Calculated properties

[HISS+SOC] La2Fe2Al2C (C2/m), (010) face, 10.5-Å-thick slab (remark: doubtful: it includes the strain energy of another functional's geometry): specific surface energy = 1.64 J/m²
[DFT (PBEsol)] Y2HfGa2 (P4/mbm), (100) face, 14.5-Å-thick slab: specific surface energy = 1.74 J/m²
[r2SCAN+D3(BJ)] LaCuO3 (Pbcm), (110) face, 7.6-Å-thick slab: specific surface energy = 1.31 J/m²
[DFT (PBEsol)] TiNb3 (Fm-3m), (110) face, 4.6-Å-thick slab: specific surface energy = 2.17 J/m²